Formula, System, Theory, Remark, Result
a-InGaZnO₄ at a low density of 4.75 g/cm³, "O atom (bonded to 4 Zn; 2.70 Å from the defect) at an O vacancy holding one H (charge +1; as H on metal; the missing O was bonded to 2 In and 1 Zn; nearest metals In at 2.1 Å, Zn at 2.5 Å, In at 2.6 Å, Zn at 2.9 Å and Zn at 3.7 Å)", HSE06 on r2SCAN geometries, such values missed their lab check; a learned potential made the glass, quadrupole coupling C_Q of ¹⁷O 2.35 MHz
amorphous InGaZnO_x (In/Ga/Zn molar ratio 3/1/2), "O atom (bonded to 3 In and 1 Zn at 2.11 to 2.23 Å), melt-quench model no. 3, without defects", HSE06 on r2SCAN geometries, such values missed their lab check; a learned potential made the glass, quadrupole coupling C_Q of ¹⁷O 2.65 MHz
amorphous InGaZnO_x (In/Ga/Zn molar ratio 1/3/6), "O atom (bonded to 1 Ga and 3 Zn; 2.85 Å from the defect) at an O vacancy (charge 0; the missing O was bonded to 1 In, 2 Ga and 1 Zn; nearest metals Ga at 1.7 Å, Ga at 1.7 Å, Zn at 1.8 Å, In at 2.7 Å and Ga at 3.2 Å)", r²SCAN, such values missed their lab check; a learned potential made the glass, quadrupole coupling C_Q of ¹⁷O -2.84 MHz; field-gradient asymmetry η 0.71
amorphous InGaZnO_x (In/Ga/Zn molar ratio 2/1/1), "O atom (bonded to 2 In, 1 Ga and 1 Zn at 1.84 to 2.47 Å), melt-quench model no. 1, without defects", LAK on r2SCAN geometries, such values missed their lab check; a learned potential made the glass, quadrupole coupling C_Q of ¹⁷O 3.66 MHz
amorphous InGaZnO_x (In/Ga/Zn molar ratio 2/2/1), "O atom (bonded to 3 Ga at 1.87 to 1.90 Å), melt-quench model no. 2, without defects", r²SCAN, such values missed their lab check; a learned potential made the glass, quadrupole coupling C_Q of ¹⁷O 5.78 MHz; field-gradient asymmetry η 0.35
amorphous In-Ga-Zn oxide (In:Ga:Zn = 4:1:1), "O atom (neighbours In at 2.06 Å (which has 5 O), In at 2.12 Å (5 O), In at 2.14 Å (5 O); 2.24 Å from the defect) at an O vacancy (charge +2; the missing O was bonded to 4 In; nearest metals In at 2.3 Å, In at 2.3 Å, In at 2.5 Å, In at 2.6 Å and Ga at 3.7 Å)", HSE06 on r2SCAN geometries, such values missed their lab check; a learned potential made the glass, quadrupole coupling C_Q of ¹⁷O 5.90 MHz; field-gradient asymmetry η 0.05
amorphous In-Ga-Zn oxide (In:Ga:Zn = 1:1:2), "O atom (bonded to 1 In, 1 Ga and 1 Zn; 2.69 Å from the defect) at interstitial H (charge +1; as a hydroxyl; nearest metals Zn at 2.3 Å, Zn at 2.5 Å, Ga at 2.5 Å, In at 2.9 Å and Ga at 3.0 Å)", r²SCAN, "such values missed their lab check; a learned potential made the glass; the sign means little, as η is near 1", quadrupole coupling C_Q of ¹⁷O 4.31 MHz; field-gradient asymmetry η 1
amorphous In-Ga-Zn oxide (In:Ga:Zn = 1:2:1), "O atom (bonded to 1 Ga and 2 Zn; 2.84 Å from the defect) at an O vacancy holding one H (charge +1; as H on metal; the missing O was bonded to 3 Ga; nearest metals Ga at 1.7 Å, Ga at 2.7 Å, Zn at 3.2 Å, Ga at 3.3 Å and Zn at 3.5 Å)", r²SCAN, such values missed their lab check; a learned potential made the glass, quadrupole coupling C_Q of ¹⁷O 4.31 MHz; field-gradient asymmetry η 0.72